First-principles data

We ran vdW-DF2 on Ba2SrMgSe2S2 (P2/m) (2 + 2 superlattice) and found that its calculated band gap is 2.03 eV.
When WN2 (#187) is calculated with AK13, the calculated band gap is 1.22 eV.
We ran SCAN on KAlO2 (#194) and found that its calculated band gap is 5.28 eV.
When TaNbS4 (P-6m2) (3 + 3 superlattice) is calculated with HISS, the calculated band gap is 0.00 eV.